We ran r2SCAN on Np-237 Mossbauer data on Na2NpGeO6 in P4_2/m, #84 and found that its Np isomer shift δ (vs. NpAl2) is -58 mm/s.